Calculated properties

Task: estimate the GGA-PBEsol result for P substituting for S in Mg6O4SeS (space group P-3m1) (1 in 4).
Answer: a 3.232 angstrom, cell length c 16.28 angstrom, avg. dopant–NN distance (6 neighbors) 2.463 angstrom and per-atom volume change ΔV/V_0 0.076 %

Task: estimate the GGA-PBE result for Na_Mg (12-fold site) in Mg₃Al₂N₄ (space group C2/c) (8.33% Na-doped).
Answer: a 10.07 angstrom, b 7.230 angstrom, cell length c 5.541 angstrom, avg. dopant–NN distance (12 neighbors) 2.502 angstrom and per-atom volume change ΔV/V_0 1.364 %

Task: estimate the GGA-PBEsol result for PdNi₂ (space group P3̄m1).
Answer: a 2.598 angstrom and cell length c 6.158 angstrom

Q: What does GGA-PBEsol give for Sb_Sn (site 3 of 4) in Sn₂GeSi (space group P3m1) (substitution level 1/16)?
A: The a is 4.264 angstrom, the cell length c is 14.10 angstrom, the avg. dopant–NN distance (4 neighbors) is 2.754 angstrom and the per-atom volume change ΔV/V_0 is 0.334 %.

Q: What does GGA-PBEsol give for marcasite FeTe2 (space group Pnnm)?
A: The a is 5.164 angstrom, the b is 6.156 angstrom, the cell length c is 3.834 angstrom, the density ρ is 8.476 g cm⁻³, the mean NN distance is 2.514 angstrom and the smallest interatomic separation is 2.514 angstrom.
Experimentally, it has a = 5.26 Å (ε, oP6, on the paper's own axes) and a density of 8.07 g/cm³ (marcasite, from X-ray cell).

Q: What does PBE+D3(BJ) give for Cl substituting for S (site 1 of 4) in Mo3ReS8 (space group Pmm2) (1 in 16)?
A: The a is 3.138 angstrom, the b is 12.33 angstrom, the cell length c is 5.434 angstrom, the avg. dopant–NN distance (3 neighbors) is 2.668 angstrom and the per-atom volume change ΔV/V_0 is 2.127 %.

Task: estimate the GGA-PBEsol result for Hf₂Zr₃TiN₆ (space group P3m1).
Answer: a 3.169 angstrom and cell length c 15.53 angstrom

Task: estimate the PBE+D3(BJ) result for TiVSe2Te2 (space group Pm).
Answer: a 6.097 angstrom, b 3.519 angstrom, cell length c 6.202 angstrom, density ρ 6.387 g cm⁻³, mean NN distance 2.570 angstrom and β angle of the conventional unit cell 90.29 deg

Q: What does GGA-PBE give for BaI₂ (space group P6̄2m)?
A: The a is 9.255 angstrom and the cell length c is 5.267 angstrom.
As measured, it has a = 9.147, c = 5.173 Å (anti-Fe2P type, powder, high-pressure form).

Task: estimate the GGA-PBE result for Bi_Hf in HfTiBN (space group R3m) (substitution level 1/7).
Answer: a 3.225 angstrom, cell length c 16.10 angstrom, avg. dopant–NN distance (6 neighbors) 2.502 angstrom and per-atom volume change ΔV/V_0 3.372 %

Task: estimate the DFT-LDA result for Mg₅Al₃ (space group C2).
Answer: a 5.993 angstrom, b 8.637 angstrom, cell length c 6.659 angstrom and β angle of the conventional unit cell 116.0 deg

Task: estimate the GGA-PBEsol result for GaAlP₂ (space group R3m).
Answer: a 3.857 angstrom, cell length c 18.90 angstrom, density ρ 3.246 g cm⁻³, mean NN distance 2.361 angstrom and smallest interatomic separation 2.360 angstrom

Q: What does r²SCAN+D3(BJ) give for W₄S₃Se₃Te₂ (space group P3m1)?
A: The a is 3.301 angstrom and the cell length c is 26.24 angstrom.

Task: estimate the GGA-PBE result for Si₅C₃Ge₂ (space group Cm).
Answer: a 5.693 angstrom, b 3.287 angstrom and cell length c 14.96 angstrom

Task: estimate the GGA-PBEsol result for a (110) film of VPtSi (about 8 Å thick (on the ordered crystal's own axes)).
Answer: a 4.072 angstrom, b 5.759 angstrom, mean NN distance 2.438 angstrom and geometric thickness (center to center of the outermost atoms) 6.195 angstrom

Q: What does GGA-PBEsol give for rock-salt NaCl (space group Fm-3m)?
A: The a is 5.595 angstrom.
Experiment gives it a = 5.627 Å.